Computed values

Q: What does B3PW91 give for BSb (boron antimonide) (space group P42/mnm, tetragonal)?
A: The theoretical bandgap is 1.63 eV.